Calculated properties

With B3LYP-D4/C-PCM with no outer waters, we obtain for aqueous [YF4(OH)(H2O)2]²⁻ (pentagonal bipyramidal, singlet) a shortest Y–F bond length of 2.160 Å, a maximum bond length r_max(Y–F) of 2.243 Å, an yttrium–hydroxide bond length of 2.243 Å, a shortest yttrium–water bond length of 2.658 Å and a longest Y–O(H2O) bond of 2.731 Å. Calculations on the [YF4(H2O)3]⁻ anion in water (distorted capped trigonal prismatic, singlet) with B3LYP-D4/C-PCM with no outer waters yield a shortest Y–F bond length of 2.139 Å, a maximum bond length r_max(Y–F) of 2.253 Å, a shortest yttrium–water bond length of 2.474 Å and a longest Y–O(H2O) bond of 2.594 Å.